First-principles data

H substituting for one Al atom at a depth of 2.5 Å in Al/Sc-terminated Al3Sc(111), H sits at the side of the vacancy, whose formation is included; BEEF-vdW on rescaled rev-vdW-DF2 geometries (remark: the same calculation in rev-vdW-DF2 missed its lab check on pure metals; metastable, as the impurity lies lower away from the site); substitution energy (H taken from gaseous ½ H2, Al returned to solid Al) 1.73 eV; E_segr from a like site at 4.9 Å depth to this site (negative if exothermic) -0.05 eV
monoclinic ZrO2 (P21/c), Si on O's site, on the 4e site with 3 Zr + 1 O neighbours at a mean 2.21 Å; HSE06 hybrid DFT (remark: a charge may not be stable); lowest charge state that is stable -4 e
an extra Rh atom in amorphous Ni60Nb40, relaxed from the largest voids, mean over sites; PBEsol on r2SCAN geometries (remark: the same calculation in r2SCAN missed its lab check; a learned potential made the glass; other atoms move most in some hops; single hops understate the barrier to diffusion); activation energy of the lowest-barrier elementary jump 1.29 eV
wurtzite GaN with 41.7% In on the cation sublattice, unstressed, one Ga28In20N48 SQS, uniform polarity inversion across the flat-layer hexagonal state; r2SCAN+rVV10 (remark: this method missed its lab check; real films switch at far lower fields); theoretical intrinsic coercivity from the steepest slope of the polarization-reversal path, forward 35.0 MV/cm; intrinsic coercive field for backward switching, from the steepest slope of the energy path 35.2 MV/cm
Cl-for-O substitution in amorphous In-Ga oxide with 1 In to every 1 Ga, O site, d(O–Ga) = 1.98, 2.04 Å and d(O–In) = 2.16, 2.54 Å in the pristine structure; HSE06 hybrid DFT (remark: a learned potential made the glass; not checked against measurements; one site in one model; in a larger cell the conduction band may take its electrons); charge-state transition level (−/+) under the CBM -1.22 eV
reaction SiC* → C* + Si* on Si-terminated Mo3Si(110); harmonic transition-state theory on optB88-vdW//rev-vdW-DF2 (remark: the same calculation in rev-vdW-DF2 missed its lab check on barriers); lg(k_fwd/s⁻¹) at 200 °C 3.4; lg(k_fwd/s⁻¹) at 300 °C 5.1; lg(k_fwd/s⁻¹) at 400 °C 6.2; log10 of the reverse rate coefficient in s⁻¹ per surface site at 300 °C, for unit coverages of the reacting species 9.1
reaction Ru(dmpd)2* → Ru(CH3C(CH)CHC(CH2)CH3)(dmpd)* + H* on Ru(0001), dmpd: 2,4-dimethylpentadienyl; harmonic transition-state theory on RPBE//rev-vdW-DF2 (remark: the barrier may be too low, as DFT didn't follow the whole path; no saddle, as the path falls straight to the products); log10 of the reverse rate coefficient in s⁻¹ per surface site at 300 °C, for unit coverages of the reacting species -7.7; log10 of the reaction probability per gas-surface collision at 300 °C -16.5
interstitial Bi in amorphous Si3N4, charge 0 e, most stable site in each amorphous cell, cell-averaged; r2SCAN meta-GGA (remark: not checked against measurements; a learned potential made the glass; the guest binds to a flaw of the glass in some cells; charge or spin leaves the guest in some cells); E_sol vs. bulk Bi 3.91 eV; dissolution energy with respect to a free Bi atom 1.63 eV
gaseous GeBr⁺, singlet, cation of: bromogermylidyne radical; ωB97X-D3(BJ); charge on the Ge atom from Hirshfeld population analysis (HPA) 0.84 e; charge on the Br atom from Hirshfeld population analysis (HPA) 0.16 e
vacuum-separated HfO2 (111) slab containing 5 cation planes and constructed from the non-centrosymmetric orthorhombic structure (space group Pca2_1), polar axis ∥ c, double-sided H2O adsorption at 3 per 45 Å² per face; r2SCAN+rVV10 (remark: not checked against measurements); cation interlayer relaxation Δd_1,2 vs. bulk (counted from the P+ surface) 1.3 %; cation interlayer relaxation Δd_2,3 vs. bulk (counted from the P+ surface) 0.9 %; cation interlayer relaxation Δd_3,4 vs. bulk (counted from the P+ surface) 0.7 %; cation interlayer relaxation Δd_4,5 vs. bulk (counted from the P+ surface) 0.4 %
YAl3N4 (Cm), Mo on Y's site, an ordered alloy; HSE06 hybrid DFT; PL band width W(300 K) for hole capture by the +1 state 0.60 eV
α-Al2O3 (R-3c), Ru on Al's site, net spin 3 μB at charge +2 and 2 μB at charge +1; HSE06 hybrid DFT (remark: such values missed their lab check); structural relaxation energy of the q = +2 state from the atomic positions of the q = +1 state 0.99 eV; electron–phonon coupling strength (Huang–Rhys factor) in charge state +2, from the geometry of charge state +1 11; effective phonon energy ħΩ in charge state +2, along the +2/+1 configuration coordinate 77 meV; structural relaxation energy of the q = +1 state from the atomic positions of the q = +2 state 1.02 eV; electron–phonon coupling strength (Huang–Rhys factor) in charge state +1, from the geometry of charge state +2 12; effective phonon energy ħΩ in charge state +1, along the +2/+1 configuration coordinate 78 meV